First-principles data

PBEsol ΔSCF on r2SCAN+rVV10 geometries run on gaseous bis(acetylacetonato)tin (Sn(acac)2), C atom (bonded to O and 2 C; one of 4 alike), molecule in vacuo finished: core-level C 1s binding energy (from the vacuum level, calibrated to one measured line) = 292.25 eV, core-level C 1s binding-energy shift (relative to C bonded to 4 H in gaseous CH4) = 1.41 eV
r2SCAN+rVV10 run on W_4/CoSi2(111) (bare, Si-Co-Si-terminated), before reaction with the surface (remark: this method missed its lab check; rests on an intact structure that is metastable against reacting with the surface; the flat form isn't level) finished: energy of the heaped or upright form less the flat-lying form = 0.28 eV